Calculated properties

Within r²SCAN+rVV10, benzaldehyde adsorbed on Si(100)-(2×1), with one H on each dimer atom (associative (non-dissociative) adsorption at 0.85 nm⁻²) (remark: at best metastable, as a reacted form is lower in r2SCAN+rVV10) is found to have a shortest nonbonded distance from adsorbate O to surface Si of 3.15 Å.
acetylacetone (enol) adsorbed on α-cristobalite SiO2(101) with 4.9 F per nm² (associative (non-dissociative) adsorption at 0.61 nm⁻²) was studied in r²SCAN+rVV10, where its shortest nonbonded distance from adsorbate O to surface Si equals 3.27 Å.